{"formula": "orthorhombic Er4GaNi3", "sg": "Pmm2", "xc": "r2SCAN meta-GGA", "density [g/cm³]": 9.55, "energy above competing phases [meV/atom]": 25, "states at Fermi level [per eV per atom]": 0.56}
{"formula": "monoclinic Fe4O9Ti2", "sg": "Cc", "xc": "r2SCAN+U", "density [g/cm³]": 4.92, "energy above competing phases [meV/atom]": 27}